Computed values

According to r2SCAN+U, La2Ti2O7 (I4/mmm) has a calculated density of 5.32 g/cc and an E<sub>hull</sub> (compound itself excluded from the hull) of 83 meV/atom. Measurements on La2Ti2O7 (monoclinic layered perovskite, P21) find a density of 5.78 g/cm³ (theoretical density from unit cell).